clean Si(001)-2×1, calculated in a cell of four dimers, reaction Si2H6(g) → SiH3* + SiH3* (dissociative adsorption; the two halves go to facing atoms of two dimer rows) at whichever two nearby dimer atoms give the lowest path (bare Si and bare Si), A = 1.18 nm² per surface cell by r²SCAN+rVV10 → Si-Si distance at the transition state (a bond that the reaction forms, shorter of two) 2.85 Å, Si-Si distance at the transition state (a bond that the reaction forms, longer of two) 3.31 Å, TS bond length of the Si–Si bond that is cleaved 2.44 angstrom, lower bound on ν_imag at the transition state 82 cm⁻¹